## MnTe (manganese telluride) in P63/mmc, No. 194, +1% biaxial strain in the (0001) plane
MACE-MPA-0 (machine-learned potential) results
strain energy: 1.063 meV atom⁻¹
mean in-plane stress σ∥ (positive = tensile): 0.709 GPa

## Ba2PbScTi2O9 in P-3m1
MACE-MPA-0 (machine-learned potential) results
E_f: -2.90 eV atom⁻¹

## C22H14N2 in P21/c, No. 14, at 4 GPa
rVV10 results
hole effective mass mh* harmonically averaged over directions: 1.579 m_e

## Hg2PdIn2Cl8 in C2/m, No. 12
r2SCAN results
remark: doubtful: it includes the strain energy of another functional's geometry
E_f: -0.84 eV atom⁻¹

## W2ReSSe5 in Cm, -3% biaxial strain in the (001) plane
rev-vdW-DF2 results
V/N: 19.2 A^3/atom

## ZrFe6Ge4Si2 in P6/mmm
PBEsol results
remark: doubtful
calculated VBM–CBM gap: 0.00 eV

## CoV5Si2 in P-4m2, No. 115, +2.4% uniaxial strain along [110]
MACE-MPA-0 (machine-learned potential) results
V/N: 12.4 A^3/atom

## MoTi3Si2 in Fmm2, No. 42
TM results
calculated VBM–CBM gap: 0.00 eV

## ZrPdNiAl in P-6m2
TM results
E_f: -0.66 eV atom⁻¹

## NiPt4Fe4 in I4/mmm, No. 139, at 16 GPa
HSE06 results
net magnetization: 1.71 Bohr magnetons per atom

## Ru2YGeP in I4mm, No. 107
MACE-MPA-0 (machine-learned potential) results
G_Hill: 64.34 GPa
modulus of elasticity (Hill average): 167.6 GPa
elastic modulus C11: 242.1 GPa
elastic modulus C12: 90.11 GPa
elastic modulus C13: 102.4 GPa
elastic modulus C33: 203.3 GPa

## C15 V2Ta in Fd-3m, No. 227
MACE-MPA-0 (machine-learned potential) results
E_f: -0.13 eV atom⁻¹

## C26H10N4 in P-1, No. 2
PET-OMat-S+D3(BJ) (machine-learned potential) results
lowest zone-center optical phonon frequency (negative if imaginary): 56.40 cm^-1

## wurtzite aluminum arsenide, +2% uniaxial strain along [0001]
AM05 results
hole effective mass mh* harmonically averaged over directions: 0.274 m_e

## B6PBi3Sb2 in P3m1, No. 156
r2SCAN results
remark: doubtful: the gap is so narrow that the bands may be crossed or inverted
calculated minimum direct band gap: 0.030 eV

## WZrN2 in P-6, No. 174
PBEsol results
density of states within about 0.4 eV of the Fermi energy: 0.165 states/eV per atom

## AgRh6Cr in P4/mmm, No. 123
MS-PBEl results
E_f: 0.05 eV atom⁻¹

## Sn4LiKCl10 in I422, No. 97, at 3 GPa
HSE06@PBE results
calculated minimum direct band gap: 3.619 eV

## Hf3SiC in Cmcm, No. 63, -2.4% biaxial strain in the (001) plane
mTASK results
calculated VBM–CBM gap: 0.00 eV

## GaCr3C2 in P63/mmc, No. 194
HSE06 results
remark: doubtful: it includes the strain energy of another functional's geometry
E_f: 0.21 eV atom⁻¹

## PtCo5Mn2 in P4mm, No. 99, +2% biaxial strain in the (110) plane
PBEsol results
V/N: 11.9 A^3/atom

## Al2Ga4PSb5 in R3, No. 146
r2SCAN results
calculated minimum direct band gap: 0.310 eV

## KH2PO3Se in Cm, No. 8
PBEsol results
bulk modulus K: 24 GPa

## D019 SnTi3 in P63/mmc, No. 194
PET-OMat-S (machine-learned potential) results
V/N: 18.0 A^3/atom